Simulation summary

[DFT (PBE)] NiFeMn (I4mm), (110) face, 5.2 Å film (remark: not the ground state): mean density of states in a window of roughly ±0.2 eV centred on E_F = 0.973 states/eV per atom, near-E_F spin polarization = -46.35 %, maximum local spin moment = 3.716 μB
[DFT (PBE)] Mn (Fm3̄m), (311) face, 13.6 Å film (remark: doubtful): mean density of states in a window of roughly ±0.2 eV centred on E_F = 1.452 states/eV per atom
[DFT (PBEsol)] L11 CuNi, (101̄0) face, 4.3 Å film: mean density of states in a window of roughly ±0.2 eV centred on E_F = 1.169 states/eV per atom, near-E_F spin polarization = -60.08 %
[DFT (PBEsol)] Al₃CuPtTi (Amm2), (010) face, 7.4 Å film: mean density of states in a window of roughly ±0.2 eV centred on E_F = 0.629 states/eV per atom
[DFT (PBE)] NiPdSi₂ (Pmn2₁): mean density of states in a window of roughly ±0.2 eV centred on E_F = 0.275 states/eV per atom
[DFT (r2SCAN)] Al₄N₃P (P3m1): mean density of states in a window of roughly ±0.2 eV centred on E_F = 0.035 states/eV per atom
[revPBE] C49 TiSi₂, (001) face, 8.9 Å film: mean density of states in a window of roughly ±0.2 eV centred on E_F = 0.344 states/eV per atom
[PBE+D3(BJ)] Mg₂Li (P6₃/mmc), (0001) face, 7.6 Å film (remark: doubtful): mean density of states in a window of roughly ±0.2 eV centred on E_F = 0.508 states/eV per atom
[DFT (PBEsol)] Al₃NbTi₂ (P3̄m1), (101̄0) face, 15.6 Å film: mean density of states in a window of roughly ±0.2 eV centred on E_F = 0.784 states/eV per atom
[DFT (PBEsol)] NbPSe (Immm), (100) face, 8.6 Å film: mean density of states in a window of roughly ±0.2 eV centred on E_F = 0.527 states/eV per atom
[DFT (r2SCAN)] Co3Pd (Imm2), (100) surface, 5.1 Å film: mean density of states in a window of roughly ±0.2 eV centred on E_F = 0.854 states/eV per atom, near-E_F spin polarization = -70.86 %, maximum local spin moment = 2.115 μB
[DFT (r2SCAN)] MnP, film with its surfaces parallel to the (100) planes, about 8 Å thick: mean density of states in a window of roughly ±0.2 eV centred on E_F = 0.921 states/eV per atom
[DFT-LDA] WMoSi4 (Cmmm), (100) surface, 11.2 Å film: mean density of states in a window of roughly ±0.2 eV centred on E_F = 0.424 states/eV per atom
[DFT (PBE)] MoIrCuAl6 (I4mm), (100) surface, 4.0 Å film: mean density of states in a window of roughly ±0.2 eV centred on E_F = 0.593 states/eV per atom
[DFT (PBE)] RuIr (R-3m), (11-20) surface, 5.4 Å film: mean density of states in a window of roughly ±0.2 eV centred on E_F = 1.147 states/eV per atom
[DFT (PBE)] ZnPtZr₄ (C2/m): mean density of states in a window of roughly ±0.2 eV centred on E_F = 0.691 states/eV per atom
[DFT (PBE)] HfVN2 (Pmmn), (001) surface, 5.1 Å film: mean density of states in a window of roughly ±0.2 eV centred on E_F = 0.762 states/eV per atom
[DFT (PBEsol)] NiPdGeSi (P2₁/m), (010) face, 5.2 Å film: mean density of states in a window of roughly ±0.2 eV centred on E_F = 0.413 states/eV per atom
[DFT (r2SCAN)] TiZrSi₂ (Pmn2₁): mean density of states in a window of roughly ±0.2 eV centred on E_F = 0.256 states/eV per atom
[LDA (VWN)] B31 NiSi: mean density of states in a window of roughly ±0.2 eV centred on E_F = 0.256 states/eV per atom
[DFT (PBEsol)] Nb2BP (P63/mmc): mean density of states in a window of roughly ±0.2 eV centred on E_F = 0.298 states/eV per atom
[DFT (PBEsol)] Ga₃Zr, film with its surfaces parallel to the (100) planes, about 10 Å thick, with Al for the outermost Ga: mean density of states in a window of roughly ±0.2 eV centred on E_F = 0.631 states/eV per atom
[DFT (PBEsol)] HfCoNiSi2 (I-4m2), (100) surface, 7.4 Å film: mean density of states in a window of roughly ±0.2 eV centred on E_F = 0.755 states/eV per atom
[DFT (PBE)] TiCoNiAl (P4mm), (110) surface, 8.3 Å film: mean density of states in a window of roughly ±0.2 eV centred on E_F = 0.728 states/eV per atom
[DFT (PBEsol)] L11 PdPt (R3̄m), (112̄0) face, 5.5 Å film: mean density of states in a window of roughly ±0.2 eV centred on E_F = 1.926 states/eV per atom
[DFT (PBE)] Mo₂W (P3̄m1): mean density of states in a window of roughly ±0.2 eV centred on E_F = 0.558 states/eV per atom, average v_F = 7.548 10⁵ m/s
[BLYP] Pt3Au2Ag (Amm2), (010) surface, 6.9 Å film: mean density of states in a window of roughly ±0.2 eV centred on E_F = 0.658 states/eV per atom
[PBE+D3] AlCu₃ (P2₁/m), (010) face, 6.7 Å film (remark: doubtful): mean density of states in a window of roughly ±0.2 eV centred on E_F = 0.313 states/eV per atom
[DFT (PBEsol)] Cu₅Ni (P2/m), (001) face, 12.5 Å film: mean density of states in a window of roughly ±0.2 eV centred on E_F = 0.500 states/eV per atom
[DFT (PBEsol)] IrSi₂ (Fm3̄m), (111) face, 16.4 Å film: mean density of states in a window of roughly ±0.2 eV centred on E_F = 0.424 states/eV per atom
[DFT (PBEsol)] D022 NbPd3 (I4/mmm), (100) surface, 7.9 Å film: mean density of states in a window of roughly ±0.2 eV centred on E_F = 0.945 states/eV per atom
[optB88-vdW] fcc Ir, (110) face, 4.1 Å film (remark: doubtful): mean density of states in a window of roughly ±0.2 eV centred on E_F = 1.820 states/eV per atom